- BN [F4̄3m], Pᵢ center: r²SCAN with HSE06 band edges (remark: a lower state may be missing; a further charge may be stable) lowest stable charge 0.00 e
- an isolated pair of neutral Fe and Pt atoms, lowest electronic state found, relative to the separate atoms: scalar-relativistic r²SCAN (remark: not checked against measurements) interaction energy (0.3 Å apart) 11052.2 eV, interaction energy (0.35 Å apart) 7303.8 eV, interaction energy (0.4 Å apart) 4943.9 eV, interaction energy (0.45 Å apart) 3462.4 eV, interaction energy (0.5 Å apart) 2492.1 eV, interaction energy (0.6 Å apart) 1341.9 eV
- gas-phase dissociative ionization e⁻ + Rh(Me-amd)(CO)2 → Rh(Me-amd)(CO) + CO⁺ + 2 e⁻, Me-amd: N,N'-dimethylacetamidinato: ωB97M-V//ωB97X-D3(BJ) (remark: not checked against measurements) thermochemical threshold energy at 0 K 16.22 eV
- an isolated pair of neutral O and Co atoms, lowest electronic state found, classical scattering by the repulsive part of the potential, by centre-of-mass energy: scalar-relativistic CCSD(T) (remark: not checked against measurements) momentum-transfer cross section (at 100 eV) 1.98 Å², momentum-transfer cross section (at 300 eV) 1.16 Å², momentum-transfer cross section (at 1000 eV) 0.588 Å², momentum-transfer cross section (at 3000 eV) 0.258 Å²
- the reaction CH2CHCHCH2* → CH2CHCHCH* + H* on Ru(10-11): rev-vdW-DF2 (remark: not checked against measurements) reaction energy (each species adsorbed separately) -0.34 eV
- amorphous In-Ga-Zn oxide (In:Ga:Zn = 3:1:2), In atom (bonded to 5 O; 2.76 Å from the defect) at interstitial H (charge -1; as a hydroxyl; nearest metals Zn at 2.3 Å, Zn at 2.5 Å, In at 2.8 Å, In at 2.8 Å and Zn at 2.9 Å): HSE06 on r²SCAN geometries (remark: such values missed their lab check, which had only other elements; a learned potential made the glass; it may ionize in a larger cell; metals trap two of the electrons, and in HSE06 such forms are almost never as stable as charge +1) quadrupole coupling C_Q of ¹¹⁵In 191 MHz
- CH2CCH2 adsorbed on Cu(111): rev-vdW-DF2 shortest bond from adsorbate C to surface Cu 1.97 Å, longest C-H bond length within the adsorbate 1.10 Å, C-C bond length within the adsorbate 1.43 Å
- clean C54 TiSi₂(001) surface, C atom (bonded to 3 H and C; C-C 1.52 Å) of intact adsorbed acetylacetone (enol), surface coverage 0.64 nm⁻²: RPBE ΔSCF on r²SCAN+rVV10 geometries (remark: not checked against measurements; the thin slab distorts; the surface is metastable, as it has a lower form) core-level C 1s binding-energy shift (relative to C bonded to 3 H and C in gaseous Hacac, 1.49 Å from its heavy neighbour, after adding the adsorbate-free surface's work function) -2.26 eV
- α-cristobalite SiO₂(101) surface with a single-silanol density of 4.9 nm⁻², reaction O-Mo(NtBu)2(NMe2)* + H2S → O-Mo(NtBu)2(SH)* + HNMe2 (co-reactant's ligand exchange; following O-H* + Mo(NtBu)2(NMe2)2 → O-Mo(NtBu)2(NMe2)* + HNMe2; the grafted Mo is bonded to one O of the surface), surface supercell of 1.63 nm²: r²SCAN+rVV10 length of the new Mo-S bond in the product 2.37 Å, length of the new H-O bond in the product 0.96 Å
- gaseous GeCl3(OMe)⁻, doublet, anion of: trichloro(methoxy)germane: ωB97X-D3(BJ) highest Hirshfeld spin population on one Cl atom 0.23, Hirshfeld spin population on the methoxo ligand 0.04
- a-InGaZnO₄, O atom (bonded to 3 Ga; 3.96 Å from the defect) at an O vacancy (charge 0; the missing O was bonded to 1 In and 2 Zn; nearest metals Zn at 1.9 Å, In at 1.9 Å, Zn at 2.3 Å, Ga at 2.8 Å and Ga at 3.0 Å): r2SCAN (remark: such values missed their lab check; a learned potential made the glass) quadrupole coupling C_Q of ¹⁷O 5.29 MHz, field-gradient asymmetry η 0.28
- 3C-CSi, diffusion of the N_C-V_C complex, path: the lowest for long-range travel, charge +2: PBEsol (remark: the pair may not be bound; not checked against measurements) migration barrier 4.07 eV
- Ga/Ta-codoped Hf₀.₅Zr₀.₅O₂ in the antipolar Pbca phase, 3.12 cation% Ga and 3.12 cation% Ta, relaxed lattice parameters and positions (zero stress), one Hf₁₅Zr₁₅GaTaO₆₄ SQS, no configurational averaging: HSE06 on r²SCAN+rVV10 geometries (remark: not checked against measurements) highest filled level relative to the polar Pca21 phase's (aligned at the anions) -0.09 eV, lowest empty level relative to the polar Pca21 phase's (aligned at the anions) -0.11 eV
- Mo_6 on ML 1T-HfS₂, no reaction with the surface: HSE06+D3(BJ)//r²SCAN+rVV10 (remark: the same calculation in r2SCAN+rVV10 missed its lab check; rests on an intact structure that is metastable against reacting with the surface; the flat form isn't level) energy of the heaped or upright form less the flat-lying form -1.40 eV
- gas-phase reaction Ru(acac)2(CO)2 → Ru(acac)(CO)2 + acac, acac: acetylacetonate: RPBE//PBE0-D3(BJ) (remark: not checked against measurements) reaction enthalpy at 298 K 241.5 kJ/mol
- non-crystalline In-Zn oxide of metal composition In:Zn = 1:5, O atom (bonded to 4 Zn; 3.30 Å from the defect) at interstitial H (charge -1; as a hydroxyl; nearest metals Zn at 2.4 Å, Zn at 2.4 Å, Zn at 2.6 Å, Zn at 2.8 Å and Zn at 2.9 Å): LAK on r²SCAN geometries (remark: such values missed their lab check; a learned potential made the glass; it may ionize in a larger cell; metals trap two of the electrons, and in HSE06 such forms are almost never as stable as charge +1; includes a lasting rearrangement of the glass) quadrupole coupling C_Q of ¹⁷O 1.06 MHz
- gas-phase reaction Ta(OMe)5 + H2S → Ta(OMe)4(SH) + MeOH: ωB97M(2)//PBE0-D3(BJ) (remark: not checked against measurements) reaction enthalpy at 298 K 19.3 kJ/mol
- dimerized Si(100)-(2×1) with one terminal Si-Cl bond per dimer atom, etch step (*Si)2CCl2 + HCl(g) → (*Si)CHCl2 + *SiCl (HCl breaking the C-Si back bond; once the site has reacted with 1 Cl2; C in place of the reacting Si atom), in-plane cell area of 1.18 nm²: RPBE//r²SCAN+rVV10 (remark: not checked against measurements; includes the strain of a crowded layer) adsorption energy before reaction (negative if bound) 0.07 eV, reaction energy (from the separated reactants to the product) 0.32 eV
- intermetallic Al₃Sc [Pm3̄m], Ge_Sc center: PBEsol + defect scattering theory (remark: not checked against measurements) residual resistivity in the dilute limit 11.8 μΩ cm per at.%
- the gas-phase dissociative electron attachment e⁻ + CoH(CO)3 → Co(CO)3⁻ + H: ωB97M-V//ωB97X-D3(BJ) (remark: not checked against measurements; unsure, as CCSD(T) disagrees; the double hybrid and the other functionals disagree) thermochemical threshold energy at 0 K 0.95 eV
- amorphous Si₃N₄, surface groups: 4.3 NH₂/nm² + 4.3 NH/nm², (benzene)(1,3-cyclohexadiene)ruthenium adsorbed on a full inhibitor layer of acetylacetone (enol) (bound by Hacac + NH2* → C5H7O2* + NH3; 3.4 per nm²), less one molecule per cell,, supercell area of 1.16 nm²: rev-vdW-DF2//r²SCAN+rVV10 (remark: not checked against measurements; one patch of a glass that a learned potential made; the slab has a lower form) molecular adsorption energy (negative if bound) -0.55 eV
- CF₃COOH/a-HfO₂ with 6.7 surface OH groups per nm², 0.84 intact molecules per nm²: r²SCAN+rVV10 (remark: not checked against measurements; one small patch, and a learned potential made the glass; at best metastable, as a reacted form is lower in r2SCAN+rVV10; a bond of the surface opens) adsorption energy (negative if bound) -1.33 eV
- α-Al₂O₃ [R3̄c], P_Al center, net magnetization 1 μB (q = -3), 0 μB (q = -4): HISS (remark: one charge is never the lowest (negative U); an unsure charge correction; such barriers missed their lab check, and real ones can be far lower) classical capture barrier from the configuration-coordinate curves (electron capture at charge -3) 0.03 eV, Marcus capture barrier (electron capture at charge -3) 0.01 eV
- ReGe2 [C2/m], r2SCAN structure, axes b < c < a: HSE06 + Boltzmann transport with a constant relaxation time (remark: the same calculation in r2SCAN missed its lab check on Hall coefficients for a constant mean free path; a component's sign depends on the scattering that is assumed; so anisotropic that a polycrystal's value can lie far from the mean) ordinary weak-field Hall coefficient at 295 K (negative if electron-like) (averaged over directions) -5.50 ×10⁻¹⁰ m³/C
- perovskite SrTiO3 with 4 Ba for Sr in 8 formula units, one quasi-random cell, (001) film at -1% biaxial strain, space group P42mc, pseudocubic axes a ≤ b, single domain at 0 K and fixed strain: LDA (remark: the same calculation in r2SCAN+rVV10 missed its lab check; for one orientation of the dopants; the cell is polar, so this may be a frozen ferroelectric's response; omits the quantum motion that keeps real SrTiO3 non-polar) mean static permittivity 149, static permittivity normal to the film 55.5, static permittivity along a 196, static permittivity along b 196, static permittivity along c 55.5
- Sb in place of one Ti atom 4.5 Å below the Ti(0001) surface: RPBE on rescaled rev-vdW-DF2 geometries (remark: the same calculation in rev-vdW-DF2 missed its lab check on pure metals; magnetic, but relaxed without spin) substitution energy (Sb taken from gaseous SbH3 minus 3/2 H2, Ti returned to solid Ti) -2.22 eV
- a-Ga₂O₃, O atom (neighbours Ga at 1.87 Å (which has 4 O), Ga at 1.91 Å (4 O), Ga at 1.94 Å (4 O); 2.06 Å from the defect) at an O vacancy (charge +2; the missing O was bonded to 3 Ga; nearest metals Ga at 1.9 Å, Ga at 2.0 Å, Ga at 2.1 Å, Ga at 2.7 Å and Ga at 2.9 Å), smeared by 1 eV, energy axis anchored to the peak position measured for ZnO: r²SCAN with half a core hole (remark: not checked against measurements; a learned potential made the glass) peak cross-section of the O K-edge absorption (1st of 3 peaks) 1.21 Mb, peak cross-section of the O K-edge absorption (2nd of 3 peaks) 1.00 Mb, peak cross-section of the O K-edge absorption (3rd of 3 peaks) 0.46 Mb
- wz-GaN, (0001) film, biaxial in-plane strain of +2%: LDA (remark: the same calculation in r2SCAN+rVV10 missed its lab check) optical permittivity perpendicular to c 5.85, optical permittivity along c 5.86
- substrate-free ZrO₂ film 2 cation layers thick, cut parallel to the (111) plane of the monoclinic P21/c crystal, 4 O per face in a 49 Å² surface unit cell, each replaced with 2 F: PBEsol on r²SCAN+rVV10 geometries (remark: not checked against measurements) surface energy (mean of both faces, relative to the crystal and free HF and H2O at 0 K) -0.71 J/m2, energy relative to the bulk monoclinic (P21/c) phase and free HF and H2O at 0 K -551.1 meV per cation, energy change from the bare film (per O replaced by 2 F, taking up HF and giving off H2O, negative if favorable) -1.520 eV, magnitude of the difference between its faces' vacuum levels 0.00 eV
- *Al(CH₃CH(CH₂)CH₃)2 + *TiI₄ → *Al(CH₃CH(CH₂)CH₃)2I + *TiI₃ step over the Al-terminated γ-TiAl (110) facet: harmonic transition-state theory on rev-vdW-DF2 (remark: this method missed its lab check on barriers; the program warned about an electronic state; close to its periodic image, so may depend on the cell's size; no saddle was found on the path) log10 of the backward rate constant in s⁻¹ (300 °C, per site at unit coverages) 1.5
- [CrO₂F₂(OH)]⁻(aq), trigonal bipyramid, spin singlet: ωB97M-V/SMD//B3LYP-D4 with no outer waters intrinsic atomic orbital charge on Cr 1.56 e, mean intrinsic atomic orbital charge per F ligand -0.60 e, intrinsic atomic orbital charge on the hydroxide ligand -0.45 e, mean intrinsic atomic orbital charge per oxo ligand -0.45 e, intrinsic atomic orbital charge on the most positive H 0.395 e
- aqueous [Pd(NH3)4]²⁺, square planar, singlet: B3LYP-D4/C-PCM with no outer waters highest harmonic wavenumber 3551 cm-1